Calculated properties

Crystal	Case	Theory	Remark	q_IAO(C) in the ground state [e]
model 4 of the polar SiO₂/4H-SiC interfaces	C atom (bonded to 1 N at 1.52 Å and 3 Si at 1.96 to 1.99 Å; bonded to the added N; 1.3 Å into the 4H-SiC from the interface at the Si face (0001) of 4H-SiC) at a C dangling bond (backed by three C, a C on a Si site of the top layer) with N in place of the C (charge +1; spin moment 1 μB; 1.1 Å into the 4H-SiC from the interface at the Si face (0001) of 4H-SiC) in a stack	HSE06 hybrid DFT	one small model of the interface	-0.65